DFT results

PdAuSb<sub>2</sub> (P-3m1), under 1 GPa
functional: HSE06
theoretical energy gap: 0.0 eV

Ge<sub>2</sub>SnSe<sub>2</sub>Te<sub>2</sub> (C2/m), at the lattice parameters of Ge<sub>2</sub>PtSe<sub>2</sub>Te<sub>2</sub>
functional: HSE12s
theoretical energy gap: 0.0 eV

Cd5HgS5Te (P3m1)
functional: HSE06
theoretical energy gap: 0.5 eV

Ge3Sc2Se3Te3 (R3m), +1.2% biaxial strain in the (0001) plane
functional: LDA
theoretical energy gap: 0.0 eV

Nb<sub>4</sub>O<sub>5</sub> (P4<sub>2</sub>/nmc), (100) in-plane biaxial strain of +2.4%, no out-of-plane cell relaxation
functional: MS2
theoretical energy gap: 0.0 eV

ZrSeTe (I212121), -0.5% uniaxial strain along [010]
functional: GW (G₀W₀@HSE06)
theoretical energy gap: 2.2 eV

Ta2Mn3Al (P4/mmm), -3.6% biaxial strain in the (110) plane, other dimensions held
functional: LDA
theoretical energy gap: 0.0 eV

Ta<sub>5</sub>Cd<sub>2</sub>C<sub>3</sub> (R-3m)
functional: r2SCAN
theoretical energy gap: 0.0 eV